Formula	Space group	Case	Functional	Remark	Result
strontium hafnium zirconium oxide (Sr4Hf3ZrO12)	#2	As(O) defect (site 6 of 6), 1 in 24	HSE	doubtful: two programs disagree under PBEsol	substitutional energy 8.29 eV
scheelite-type ZrGeO4	-	(101) face, 4.4 Å film	r²SCAN	-	conduction band minimum below the vacuum level 3.50 eV
InAl3As2Sb2	Cm	Ga substituting for In, 1 in 4	vdW-DF	doubtful: it includes the strain energy of another functional's geometry	substitutional energy -0.21 eV
Ba3Zr2TiO9	P-3m1	neutral Ba interstitial, 30-atom cell, from the pure elements	r²SCAN	-	E_f 8.26 eV
RaCa2As2	P-3m1	-	PET-MAD-S 1.6 (machine-learned potential)	-	B_0 39 GPa
La6Ge3I5	#2	Te(I) defect (site 2 of 3), 1 in 10	GGA-PBEsol	-	substitutional energy 1.02 eV
SrH4N2	#70	Sc(Sr) defect, 1 in 4	GGA-PBEsol	doubtful: it relaxed to a cell whose proportions differ from the given one's by over 8%	net spin magnetization integrated over the cell 0.333 μB; highest spin moment of any atom 0.009 μB
hafnium zirconium titanium nitride (HfZr2Ti2N5)	#71	Ti(Zr)⁰ defect, 50-atom cell, from the pure elements	r2SCAN+rVV10	-	E_f 0.08 eV
Mo-Pt compound MoPt4	#87	-	MEAM (force field)	-	elastic stiffness constant C44 86.85 GPa; polycrystalline Poisson's ratio ν (Hill average) 0.386; isotropic aggregate V_P 4.291 km/s; transverse acoustic velocity v_T in polycrystalline form 1.847 km/s; θ_D from elastic constants 252.4 K
gadolinium cobalt aluminum germanide (Gd2CoAl4Ge2)	#139	(101) face, 8.0 Å film	HSE12s	-	WF 3.96 eV
AlB2	P6/mmm	P substituting for B, 1 in 48	GGA-PBEsol	doubtful	substitutional energy 2.59 eV
Y2SbTe	#123	(110) face, 15.3 Å film	HSE	doubtful	D(E) averaged from about 0.2 eV below to about 0.2 eV above E_F 0.365 states/eV per atom
K2Sb2STe2Se	#1	-	r²SCAN	-	ΔH_f -0.70 eV atom⁻¹
copper titanium telluride (Cu4TiTe4)	#121	-	GAM	-	absorption edge at α = 10 μm⁻¹ 1.438 eV; reflectivity R(λ = 589 nm) 43.16 %; optical constant n at 589 nm 3.398; extinction coefficient k at 589 nm 2.137; optical constant n at 193 nm 1.996; extinction coefficient k at 193 nm 1.989
calcium rhodium antimonide (CaRhSb2)	#160	(11-20) face, 4.3 Å film	PBEsol+DMFT	-	largest long-lived d-shell local moment in the paramagnetic state 0.093 μB; maximum short-time (τ = 0) d-shell moment 1.159 μB; quasiparticle mass enhancement 1.051
Lu-Au compound LuAu3	-	(100) thin film, about 7 Å thick, with Pd for the outermost Au	HSE	-	D(E) averaged from about 0.2 eV below to about 0.2 eV above E_F 0.276 states/eV per atom